DFT results

| Compound | Symmetry | System | Method | Remark | Result |
|---|---|---|---|---|---|
| NaCl-type tin monophosphide | - | - | PET-MAD-S 1.6 (machine-learned potential) | - | cell volume per atom 21.4 Å^3/atom |
| GeSi7 | R3m, rhombohedral | - | DFT (PBEsol) | - | computed band gap Eg 0.42 eV |
| Ta3Nb2VN6 | P-6, hexagonal | +1% strain along the [0001] axis, no transverse cell relaxation | PET-OMAD-S (machine-learned potential) | - | strain energy 2.008 meV/atom; uniaxial stress (tension positive) 5.829 GPa |
| Pb3ZrHf2O9 | Amm2, orthorhombic | - | SevenNet-l3i5 (machine-learned potential) | without LO-TO splitting | highest Γ-point phonon frequency 721 cm-1 |